When a vacant O site with SH introduced, near the interface of amorphous Al2O3 on amorphous InGaZnO4 (z = 0.6 Å into amorphous Al2O3, with z = 0 at interface 1) is calculated with TASK (remark: one site in one model; shallow levels aren't counted; the passivant doesn't stay bonded at the defect; the defect moves or rebonds away from this site; includes a wider rearrangement of the stack; a more oxidized form may be more stable; its depth differs with its charge), the stable defect charge at E_F − E_V = 0, with E_V that of a-InGaZnO4 is 5 e.